tetragonal hafnium oxide (HfO2) [P4_2/nmc], substitutional Br on the O site
functional: HSE06
remark: this charge state isn't settled
distance from the Br atom to its nearest neighbour, Hf (charge -2): 2.51 Å
displacement of the Br atom from the lattice site (charge -2): 0.46 Å